interface of Al0.8125Ga0.1875As0.9375P0.0625 with Ga0.25In0.75As grown on In0.3125Al0.6875As(110) by HSE06+SOC => CBO (Ga0.25In0.75As relative to Al0.8125Ga0.1875As0.9375P0.0625) -0.808 eV, VBO (Al0.8125Ga0.1875As0.9375P0.0625 relative to Ga0.25In0.75As) -0.561 eV, calculated E_g(Al0.8125Ga0.1875As0.9375P0.0625) 1.864 eV, calculated E_g(Ga0.25In0.75As) 0.495 eV
InAs/In0.375Al0.625As0.5Sb0.5 on InAs(001) by HSE06+SOC => CBO (In0.375Al0.625As0.5Sb0.5 relative to InAs) 1.053 eV, VBO (InAs relative to In0.375Al0.625As0.5Sb0.5) -0.127 eV, calculated E_g(InAs) 0.300 eV, calculated E_g(In0.375Al0.625As0.5Sb0.5) 1.226 eV
interface of Ge0.5625Si0.4375 with Si grown on Si0.25Ge0.75(110) by HSE06+SOC => CBO (Si relative to Ge0.5625Si0.4375) -0.348 eV, VBO (Ge0.5625Si0.4375 relative to Si) 0.300 eV, calculated E_g(Ge0.5625Si0.4375) 0.958 eV, calculated E_g(Si) 0.909 eV
interface of Ga0.375In0.625As with InP grown on GaAs0.5625Sb0.4375(110) by HSE06+SOC => CBO (InP relative to Ga0.375In0.625As) 0.342 eV, VBO (Ga0.375In0.625As relative to InP) 0.490 eV, calculated E_g(Ga0.375In0.625As) 0.574 eV, calculated E_g(InP) 1.407 eV
interface of ZnTe with Zn0.5625Cd0.4375Se0.5Te0.5 grown on GaSb(001) by HSE06+SOC => CBO (Zn0.5625Cd0.4375Se0.5Te0.5 relative to ZnTe) -0.775 eV, VBO (ZnTe relative to Zn0.5625Cd0.4375Se0.5Te0.5) 0.302 eV, calculated E_g(ZnTe) 1.959 eV, calculated E_g(Zn0.5625Cd0.4375Se0.5Te0.5) 1.486 eV
interface of Ge with Ge0.75Si0.25 grown on Ge(001) by HSE06+SOC => CBO (Ge0.75Si0.25 relative to Ge) -0.078 eV, VBO (Ge relative to Ge0.75Si0.25) 0.150 eV, calculated E_g(Ge) 0.716 eV, calculated E_g(Ge0.75Si0.25) 0.788 eV
interface of MgTe0.0625Se0.9375 with Hg0.125Cd0.875S0.4375Se0.5625 grown on InP(001) by HSE06+SOC => CBO (Hg0.125Cd0.875S0.4375Se0.5625 relative to MgTe0.0625Se0.9375) -1.428 eV, VBO (MgTe0.0625Se0.9375 relative to Hg0.125Cd0.875S0.4375Se0.5625) -0.405 eV, calculated E_g(MgTe0.0625Se0.9375) 3.183 eV, calculated E_g(Hg0.125Cd0.875S0.4375Se0.5625) 1.350 eV
SrSnO3/SrZrO3 on BaSnO3(001) by a dielectric-dependent hybrid+SOC (remark: this method failed a lab check: barrier for electrons) => CBO (SrZrO3 relative to SrSnO3) 2.038 eV
interface of GaSb0.875As0.125 with CdSe grown on InAs(110) by HSE06+SOC (remark: this method failed a lab check: barrier for electrons) => CBO (CdSe relative to GaSb0.875As0.125) -0.493 eV
interface of Al0.75In0.25P with Ga0.5625Al0.4375As grown on Ga0.5625Al0.4375As(001) by HSE06+SOC => CBO (Ga0.5625Al0.4375As relative to Al0.75In0.25P) 0.447 eV, VBO (Al0.75In0.25P relative to Ga0.5625Al0.4375As) -0.574 eV, calculated E_g(Al0.75In0.25P) 2.038 eV, calculated E_g(Ga0.5625Al0.4375As) 1.910 eV
interface of Al0.1875Ga0.8125As0.625P0.375 with AlP grown on GaP(001) by HSE06+SOC => CBO (AlP relative to Al0.1875Ga0.8125As0.625P0.375) -0.524 eV, VBO (Al0.1875Ga0.8125As0.625P0.375 relative to AlP) 0.980 eV, calculated E_g(Al0.1875Ga0.8125As0.625P0.375) 1.748 eV, calculated E_g(AlP) 2.204 eV
interface of KSb0.5Ta0.5O3 with LaSc0.5Ga0.5O3 grown on GdScO3(001) by a dielectric-dependent hybrid+SOC (remark: this method failed a lab check: barrier for electrons) => CBO (LaSc0.5Ga0.5O3 relative to KSb0.5Ta0.5O3) 1.901 eV